The band of the torsion of OH bonded to Ga (one mode per cell) at the reacting site after the step O-H* + SiMe3(NMe2) → O-SiMe3* + HNMe2 on OH/H-terminated GaAs(110) (one OH on each surface Ga, one H on each surface As) (simulation cell of 1.4 nm²) was studied in DFT (PBEsol) (remark: not checked against measurements; the product may have lower forms; rough, from few k-points), where its total in-plane IR intensity per cell (both components added) equals 120 km/mol.
Within r²SCAN+rVV10, the band of the bend of SiH bonded to Ge and two Si (2 modes per cell) at the reacting site before the step Cl* + H* → HCl(g) (at two bonded surface atoms (Ge-Cl and Ge-H)) on otherwise hydrogen-terminated Si(110) surface (simulation cell of 1.3 nm²) (remark: not checked against measurements) is found to have an I<sub>IR</sub> per cell (E ⊥ surface) of 1.7 km/mol.
The band of the O-H stretch of weakly hydrogen-bonded OH bonded to Hf and Si (one mode per cell) at the reacting site after the step Hf-O-H* + AlMe3 → Hf-O-AlMe2* + CH4 (earlier: HfCl4 binds at O-H and loses Cl as HCl, then H2O replaces the grafted group's Cl with OH, releasing HCl (three times)) on hydroxylated α-cristobalite SiO<sub>2</sub>(101) (single silanols, 4.9 OH/nm²) (simulation cell of 1.6 nm²) was studied in DFT (PBEsol) (remark: not checked against measurements; the product may have lower forms; rough, from few k-points), where its total in-plane IR intensity per cell (both components added) equals 1800 km/mol.
Within DFT (PBEsol), the band of the bend of NH bonded to two Si (the highest in wavenumber of 3 such; one mode per cell) at the reacting site after the step N-H* + B2H6 → N-B2H5* + H2 on β-Si3N4(0001) with 6.0 NH2 and 6.0 NH per nm² (1.5 nm² cell) (remark: not checked against measurements; the product may have lower forms; rough, from few k-points) is found to have a total in-plane IR intensity per cell (both components added) of 99 km/mol.
Within rev-vdW-DF2, the band of the bend of OH bonded to Ga (the lower in wavenumber of 2 such; one mode per cell) at the reacting site before the step O-H* + MoO2Cl2 → O-MoO2Cl* + HCl on amorphous InGaZnO<sub>4</sub> with 6.9 OH/nm² (simulation cell of 1.2 nm²) (remark: not checked against measurements; one small patch, and a learned potential made the glass) is found to have an I<sub>IR</sub> per cell (E ⊥ surface) of 6.5 km/mol.
The band of the Ge-H stretch of GeH bonded to three Ge (one mode per cell) beside the reacting site before the step GeH4(g) → GeH3* + H* (at two bonded surface atoms (bare Ge and bare Ge)) on otherwise hydrogen-terminated Ge(110) surface (simulation cell of 1.4 nm²) was studied in DFT (PBEsol) (remark: not checked against measurements), where its I<sub>IR</sub> per cell (E ⊥ surface) equals 14 km/mol.
Within r²SCAN+rVV10, the band of the antisymmetric C-H stretch of CH3 bonded to Al (2 modes per cell) at the reacting site after the step AlMe2(OiPr) → AlMe(OiPr)* + Me* on bare Ru(0001) (1.0 nm² cell) (remark: not checked against measurements; the product may have lower forms) is found to have an I<sub>IR</sub> per cell (E ⊥ surface) of 1.8 km/mol.
Within r²SCAN+rVV10, the band of the scissor of NH2 bonded to two Hf (one mode per cell) at the reacting site after the step N-H* + MoO2Cl2 → N-MoO2Cl* + HCl on m-HfO<sub>2</sub>(001), aminated, with bridging NH<sub>2</sub> and bridging OH densities of 3.8 and 3.8 per nm² respectively (simulation cell of 1.1 nm²) (remark: not checked against measurements; the product may have lower forms) is found to have an I<sub>IR</sub> per cell (E ⊥ surface) of 13 km/mol.
Within DFT (PBEsol), the band of the antisymmetric Ti-N stretch of N bonded to Mo and five Ti (the lower in wavenumber of 2 such; one mode per cell) at the reacting site after the step MoO2Cl2 → MoO2Cl* + Cl* on uncovered TiN(100) (simulation cell of 1.2 nm²) (remark: not checked against measurements; the product may have lower forms) is found to have an I<sub>IR</sub> per cell (E ⊥ surface) of 0.0 km/mol.
Within DFT (PBEsol), the band of the O-H stretch of weakly hydrogen-bonded OH bonded to three La (the lower in wavenumber of 2 such; one mode per cell) on hydroxylated hexagonal La<sub>2</sub>O<sub>3</sub>(0001) with 10.0 × 10¹⁴ OH per cm² (simulation cell of 1.2 nm²) (remark: not checked against measurements; one of several forms of this termination) is found to have an I<sub>IR</sub> per cell (E ⊥ surface) of 4.6 km/mol.
The band of the antisymmetric Mo-F stretch of F bonded to Mo (mixed with the Mo-O stretch of OH bonded to Mo; the higher in wavenumber of 2 such; one mode per cell) at the reacting site after the step O-MoF5* + H2O → O-MoF4(OH)* + HF (earlier: MoF6 binds at O-H and loses F as HF) on hydroxylated α-Al<sub>2</sub>O<sub>3</sub>(0001) with a bridging OH density of 15.3 nm⁻² (simulation cell of 1.4 nm²) was studied in r²SCAN+rVV10 (remark: not checked against measurements; the product may have lower forms; less sure, as it couples to atoms that were held), where its I<sub>IR</sub> per cell (E ⊥ surface) equals 14 km/mol.